Calculated properties

[r2SCAN with HSE06 band edges] ferroelectric orthorhombic zirconia, nickel at an interstitial site (Ni_{i}), at the allowed chemical potentials that minimize its formation energy (remark: further charges may be stable): formation energy with Fermi level at valence band top (charge -2) = 12.87 eV
[r2SCAN+rVV10] SrSn2As2(0001) surface (#166), outermost layer Sn, subsurface As: outer atoms move out from slab middle (Sn) = 0.04 Å
[r2SCAN+rVV10] AgIn2AsS2 (#119): formation energy = -0.46 eV per atom
[r2SCAN with HSE06 band edges] Mg4Nb2O9 (#165), oxygen interstitial (O_{i}): transition level above valence band (0/-2) = 2.94 eV, transition level below conduction band (0/-2) = 2.33 eV
[r2SCAN meta-GGA] monoclinic hafnium oxide (#14), lutetium–nitrogen complex (LuHf–NO): lowest energy found relative to the nearest pair (charge -2, 4.6 Å apart) = -0.20 eV, lowest energy found relative to the nearest pair (charge -2, 4.92 Å apart) = -0.24 eV
[r2SCAN+rVV10] rock-salt CaSe (Fm-3m), (110) surface, ending in half a plane of CaSe over CaSe, from the bulk band edges: ionization energy = 5.00 eV
[HSE06 hybrid DFT] Gd2Ti0.5Sn1.5O7 (#227), chemically disordered alloy: calculated band gap = 4.72 eV
[r2SCAN meta-GGA] rocksalt titanium nitride, nickel–vacancy pair moving on the titanium sublattice: migration barrier (in all three dimensions) = 2.59 eV
[r2SCAN+rVV10 with HSE06 band edges] AgZnGaTe3 (#8), substitutional lithium on the zinc site (LiZn), at the allowed chemical potentials that minimize its formation energy: formation energy with Fermi level at valence band top (charge 0) = 0.38 eV, formation energy with Fermi level at valence band top (charge -1) = 0.41 eV
[r2SCAN meta-GGA] wurtzite aluminum nitride, oxygen–sulfur complex (ON–SN): lowest energy found relative to the nearest pair (charge +2, 4.37 Å apart) = -0.11 eV
[r2SCAN+rVV10] BaSnSb2(101) surface (#140), outermost layer Sb, subsurface BaSn: work function = 3.72 eV
[HSE06 hybrid DFT] BeSnSb2(101) surface (#122), outermost layer a half-occupied layer of Sb, subsurface Be, from the bulk band edges: electron affinity = 3.90 eV